{"compound": "first transition state in the aqueous cleavage of the Si-Br bond of Si(SiH3)3-Br (a cluster model of silicon after a halogen's etch) by HF", "system": "3 further explicit waters, etchant at 1 mol/L, associative path; at this point: Si-F forms and 2 H transfers", "method": "ωB97M-V/SMD//B3LYP-D4", "Si-F Wiberg bond order (forming bond)": 0.13}